First-principles data

Formula & Space group & Functional & Volume [Å³ per atom] \\
\hline
Li$_{2}$Ga$_{2}$SSe$_{3}$ & C2 & HSEsol & 21.9 \\